1. CsGe₉K₃ (I4mm): r2SCAN meta-GGA V/N 32.1 Å³ per atom
2. film of cubic Mo(100) on hexagonal TiB₂(101̄2), coincidence cell 2: r2SCAN+rVV10 W_sep 5.61 J m⁻², minimum atom–atom distance between film and substrate 2.33 Å, Φ(film) − Φ(substrate) 0.530 eV
3. Al₂C₉OSi₈ (Cm): r2SCAN+rVV10 V/N 10.5 Å³ per atom
4. film of cubic Al(111) on orthorhombic BaPdS₂(110), coincidence cell 2: r2SCAN+rVV10 minimum atom–atom distance between film and substrate 2.38 Å, interfacial dipole 0.961 eV
5. film of cubic ZnTe(111)A on trigonal Ge₂Sb₂Te₅(0001), coincidence cell 2: r2SCAN+rVV10 W_sep 0.370 J m⁻², minimum atom–atom distance between film and substrate 2.96 Å, interfacial dipole 0.347 eV
6. film of orthorhombic MoO₃(100) on hexagonal MgTe(112̄0): r2SCAN+rVV10 W_sep 0.346 J m⁻², minimum atom–atom distance between film and substrate 2.01 Å, interfacial dipole 0.543 eV
7. Fm-3m Pt(100) on Pm-3m PbTiO3(100): r2SCAN+rVV10 with HSE06 band edges (remark: this method failed a lab check: a barrier's change between two metals on one substrate) n-type Schottky barrier height 0.573 eV, p-type Schottky barrier height 2.13 eV
8. hexagonal WS₂(0001) on top of orthorhombic SrSi₆N₈(010): r2SCAN+rVV10 with HSE06 band edges VBO (film − the substrate) 1.46 eV, CBO (film − the substrate) -1.48 eV
9. cubic KZnF₃(110) covered by cubic Fe(110), coincidence cell 2: r2SCAN+rVV10 with HSE06 band edges (remark: this method failed a lab check: a barrier's change between two metals on one substrate) n-type Schottky barrier height 2.21 eV, p-type Schottky barrier height 4.17 eV
10. film of cubic CdSe(110) on cubic FeSi(110): r2SCAN+rVV10 W_sep 1.53 J m⁻², minimum atom–atom distance between film and substrate 2.43 Å, interfacial dipole -0.880 eV
11. I4/mcm CuAl2(211) on F-43m ZnS(100): r2SCAN+rVV10 minimum atom–atom distance between film and substrate 2.40 Å, interfacial dipole 0.00783 eV
12. Hf₃P (Cmcm), (041) facet: r2SCAN meta-GGA surface formation energy 2.14 J m⁻²
13. film of cubic PbS(100) on cubic InAs(110), coincidence cell 2: r2SCAN+rVV10 W_sep 0.581 J m⁻², minimum atom–atom distance between film and substrate 2.61 Å, interfacial dipole -0.890 eV
14. film of rhombohedral PdCoO₂(0001) on cubic Nb₃Ge(111): r2SCAN+rVV10 W_sep 5.04 J m⁻², minimum atom–atom distance between film and substrate 2.48 Å, Φ(film) − Φ(substrate) 1.04 eV
15. Ga₄NTi₈ (P4/mmm): r2SCAN meta-GGA ΔH_f -0.69 eV per atom
16. interface of In₀.₁₈₇₅Al₀.₈₁₂₅As with GaAs₀.₀₆₂₅Sb₀.₉₃₇₅ on a (001) InP substrate: HSE06 + SOC CBO (second layer − the first layer) 0.124 eV, VBO (first layer − the second layer) -1.19 eV, computed bandgap of the first layer 1.75 eV, computed bandgap of the second layer 0.688 eV